First-principles data

Q: What does LDA give for TiCoGe (space group P-62m) (remark: doubtful: it includes the strain energy of another functional's geometry)?
A: The heat of formation is -0.70 eV/atom.

Q: What does PBEsol give for Mg2CuZnO4 (space group P4mm)?
A: The net spin moment is 0.09 μ_B/atom.